First-principles data

DD-r²SCAN gives Zn on Sn's site in rutile SnO2 in P42/mnm (net spin 2 μB at charge 0 and 1 μB at charge -1) (remark: the same atoms are lower as another defect) a ΔQ (0/-1) of 3.41 amu^½ Å and a ΔR_max between charge states 0 and -1 of 0.19 Å.
LAK on r²SCAN geometries gives a Ga atom (bonded to 5 O; 3.12 Å from the defect) at an O vacancy with one H 3.5 Å away (charge -1; as H on metal; the missing O was bonded to 2 In and 1 Zn; the metals nearest to the vacant site are In at 1.6 Å, Zn at 1.7 Å, Zn at 1.8 Å, In at 3.6 Å and Zn at 4.0 Å) in amorphous In-Ga-Zn-O (In:Ga:Zn = 2:1:2) (remark: such values missed their lab check; a learned potential made the glass; metals trap two of the electrons, and in HSE06 such forms are almost never as stable as charge +1) a gallium-71 quadrupolar coupling C_Q of 25.2 MHz.